Calculated properties

[rigid-ion Morse (force field)] MgCo3O4 (space group Pm): compression modulus = 117 GPa